First-principles data

monoclinic AgCuSnSe3 [Cm, monoclinic] was studied in PBEsol, where its closest atom–atom distance equals 2.373 Å.
Within PBE, monoclinic NbReSi4 [C2/m, monoclinic] is found to have a closest atom–atom distance of 2.634 Å.
Within PBEsol, MgGeO3 [C2/m] is found to have a closest atom–atom distance of 1.755 Å.
Within PBEsol, NbWSi4 [C2/m] is found to have a closest atom–atom distance of 2.627 Å.